DFT results

near-interface V_Si at SiO₂/4H-SiC(11̄00), 1.9 Å into the 4H-SiC from interface 1, at a site bonded to 4 C; HSE06 hybrid DFT (remark: one site in one model; the defect moves or rebonds away from this site; its rebonding leaves an atom further out short of a bond; this method missed its lab check); ε(+2/+1) − E_VBM, 4H-SiC: 1.08 eV; +2/+1 transition level below the CBM of 4H-SiC: 2.05 eV; (+2/+1) charge transition level above the VBM of amorphous SiO₂: 3.24 eV; E_C − E_t (+2/+1, a-SiO₂): 4.24 eV